amorphous ternary oxide containing indium and gallium in a mole ratio of 2 to 1, O atom (bonded to 2 In and 1 Ga at 1.80 to 2.32 Å), pristine structure from quench run 3; r2SCAN (remark: such values missed their lab check; a learned potential made the glass); ¹⁷O quadrupolar coupling constant C_Q 4.54 MHz; EFG asymmetry parameter η 0.20